Simulation summary

| Compound | Case | Method | Remark | Leaving-group distance d(B–O_lg) at the attacked B [angstrom] | Separation between the B under attack and the incoming molecule's O [angstrom] | Distance between the O of the molecule and the transferred H [angstrom] | Leaving O–transferred H separation [angstrom] |
|---|---|---|---|---|---|---|---|
| BPSG oxide with atomic ratios B/Si = 3/14 and P/Si = 2/14 (simulation cell Si₂₈B₆P₄O₇₅) | reaction B-O + H2O → B-OH + H-O of one molecule with one B-O bond, in the product state for a representative 1.35 Å B–O bond, attacked B coordinated by 3 O, leaving O by 1 B and 1 Si at 142° to the bond | r2SCAN+rVV10 | the glass is a bond-switching model | 2.56 | 1.35 | 3.55 | 0.97 |